Simulation summary

formula & symmetry & system & functional & calculated E$_{gap}$ [eV] \\
\hline
WAlO$_{4}$ & Cmmm & under biaxial strain of +0.75% in the (001) plane & r2SCAN-L & 0.00 \\
Sr3WO6 & Fm-3m & on the lattice of Ba3WO6 & HSE06@PBE & 4.35 \\
RaSrCaFeS$_{6}$ & F$\bar{4}$3m & - & r2SCAN+rVV10 & 0.00 \\
Nb$_{2}$Ni$_{7}$ & C2/m & shear strain of +4.5% between the [100] and [010] directions & DFT-PBEsol & 0.00 \\
LiNaBi$_{2}$S$_{4}$ & P2/m & fixed LiNaBi$_{2}$Se$_{4}$ cell & DFT-HSE06 & 1.98 \\
Li$_{4}$CoSn$_{2}$S$_{7}$ & C2 & - & DFT-HSE06 & 3.06 \\
Y$_{3}$NiCd$_{2}$ & P$\bar{3}$m1 & fixed Y$_{3}$PtCd$_{2}$ cell & DFT-r2SCAN & 0.00 \\
Ti$_{2}$Se$_{3}$ & R$\bar{3}$m & ε = +2% along [11$\bar{2}$0], all other strain components zero & r2SCAN+rVV10 & 0.00 \\